Calculated properties

| Compound | Case | Theory | Remark | Result |
|---|---|---|---|---|
| amorphous InGaZnO4 (cooled at 270 K/ps) | O atom (bonded to 2 In, 1 Ga and 1 Zn at 1.94 to 2.23 Å), defect-free, quenched sample 3 | HSE06 on r2SCAN geometries | such values missed their lab check; a learned potential made the glass | ¹⁷O QCC (C_Q) 3.99 MHz |
| amorphous SiO2 with 1.4 free OH per nm² | reaction Si* + HCOOH(g) → Si(HCOO)* + H* (on O) at a top Si atom (originally bonded to 4 O), 1.45 nm² cell | rev-vdW-DF2//r2SCAN+rVV10 | not checked against measurements; one patch of a glass that a learned potential made; the site is in a strained three-membered ring; the surface is metastable, as it has a lower form | ΔE of ligand uptake -1.44 eV |
| a-WO3 with 4.1 OH/nm² (W native oxide model) | reaction Ru(tmm)(CO)3 → Ru(tmm)(CO)2* + CO (Ru(tmm)(CO)3 = tricarbonyl(trimethylenemethane)ruthenium) at a full inhibitor layer of acetic acid (bound by AcOH + OH* → C2H3O2* + H2O; 3.4 per nm²), less one molecule per cell,, 1.46 nm² of surface per supercell | rev-vdW-DF2//r2SCAN+rVV10 | not checked against measurements; one patch of a glass that a learned potential made | E(adsorbed products) − E(separated reactants) 0.76 eV |
| sinoite (Si2ON2) | Au atom occupying a Si lattice site | r²SCAN | the spin is unsure | number of singly occupied orbitals in the +2 charge state 1; number of singly occupied orbitals in the 0 charge state 1; number of singly occupied orbitals in the -1 charge state 0.0; number of singly occupied orbitals in the -2 charge state 1; number of singly occupied orbitals in the -3 charge state 0.0; number of singly occupied orbitals in the -5 charge state 0.0 |